Computed values

revPBE+SOC predicts that the (0001) surface of Pt2Si3 (space group P63/mmc) (18.2 Å film) has a N(E) within ~0.2 eV of EF of 0.334 states/eV per atom.